Calculated properties

With PBEsol, we obtain for the (11-20) surface of trigonal ordered Cd0.5Hg0.5Se in P3m1 (t_film = 6.5 Å) a surface energy of 0.26 J/m2.
With PBE, we obtain for the (100) surface of Pb6S3SeTe2 in C2/m (13.2 Å film) a surface energy of 0.25 J/m2.
Calculations on the (11-20) surface of trigonal AlB2P2Sb in P3m1 (t_film = 3.6 Å) with PBE yield a surface energy of 0.56 J/m2.
Calculations on the (010) surface of monoclinic ordered In0.5Al0.5P in Cm (t_film = 8.0 Å) with PBE+D3(BJ) (remark: doubtful: it includes the strain energy of another functional's geometry) yield a surface energy of 0.88 J/m2.